First-principles data

At the DFT-r2SCAN level, Ir substituting for Ti in Ti3Pt (space group Pm-3n) (1 in 24) shows a cell length a of 5.010 angstrom, a mean dopant–neighbour distance over the 14 closest atoms of 2.893 angstrom and a volume change per atom of -0.725 %.